According to r2SCAN+rVV10, Ba3Te2S (P-3m1) has a S 3p PDOS per atom integrated over occupied states of 5.5 and a mean energy of the filled sulfur 3p states measured from the valence band edge of -1.50 eV.
At the HSE06 level, KAg₂VBr₆ (P1, #1) shows a calculated energy gap of 1.69 eV.
According to r²SCAN, Hf₂Hg (I4/mmm, #139) has a minimum hafnium–mercury bond distance d_min of 3.04 angstrom.
According to r²SCAN, La₅Mg₄Ag₄ (I4/m, #87) has a minimum magnesium–silver bond distance d_min of 2.77 angstrom and a minimum lanthanum–silver bond distance d_min of 3.10 angstrom.
According to r²SCAN, SrNi2Ge (P63/mmc) has an EFG Vzz (Sr) of -9.36 ×10²¹ V/m², an EFG asymmetry (Sr) of 0.00, a magnitude of CQ(Sr) of 69.0 MHz, a highest Sr NQR frequency of 11.5 MHz, an EFG Vzz (Ni) of 3.71 ×10²¹ V/m² and an EFG asymmetry (Ni) of 0.00.
At the r²SCAN level, LiLaBiH (P4/nmm, #129) shows a magnitude of CQ(La) of 33.9 MHz, a highest La NQR frequency of 7.25 MHz, an EFG Vzz (Bi) of 12.6 ×10²¹ V/m², an EFG asymmetry (Bi) of 0.00, a magnitude of CQ(Bi) of 128 MHz and a highest Bi NQR frequency of 21.4 MHz.
According to r²SCAN, Pt₇SnSi₂ (I4/mmm, #139) has a Pt 5d partial density of states at the Fermi level per eV per Pt atom of 0.26, a Sn 5s partial density of states at the Fermi level per eV per Sn atom of 0.096, a Sn 5p partial density of states at the Fermi level per eV per Sn atom of 0.23 and a Si 3p partial density of states at the Fermi level per eV per Si atom of 0.22.
According to r2SCAN+rVV10, InSbTe₃ (P2₁/m, #11) has an average Bader charge of In of 0.87 e, an average Bader charge of Sb of 0.61 e and an average Bader charge of Te of -0.49 e.
At the r²SCAN level, HfIrGe (Pnma) shows a ρλ product along the least favorable axis of 24.8 ×10⁻¹⁶ Ω m².
According to HSE06, UBr₄F (I4/m, #87) has a calculated Eg^dir of 2.78 eV.
At the r2SCAN+rVV10 level, Cs₃Ti₃Te₁₁ (P2₁/c, #14) shows a heat of formation of -0.87 eV/atom.
According to r²SCAN, Mg₂Al₃TiS₈ (R3̄m, #166) has a minimum magnesium–sulfur bond distance d_min of 2.41 angstrom, a minimum aluminum–sulfur bond distance d_min of 2.43 angstrom and a minimum titanium–sulfur bond distance d_min of 2.49 angstrom.
According to r²SCAN, yttrium hydride oxide (YHO) (R3̄m, #166) has a m* of holes parallel to the (001) plane of 1.1 m_0 and a hole effective mass along c of 1.6 m_0.
According to r2SCAN+U, LaFeO2(O2) (P-1) has an energy separation to the next valence band of the same spin of 0.15 eV.
According to r²SCAN, RuPt₆Zn (P4/mmm, #123) has a shortest Pt–Pt distance of 2.76 angstrom, a minimum platinum–zinc bond distance d_min of 2.76 angstrom and a minimum ruthenium–platinum bond distance d_min of 2.77 angstrom.
According to r²SCAN, scandium orthotantalate (ScTaO₄) (Pnc2, #30) has a ⟨V_Bader⟩(Sc) of 8.5 Å3, a ⟨V_Bader⟩(Ta) of 9.1 Å3 and a ⟨V_Bader⟩(O) of 13.1 Å3.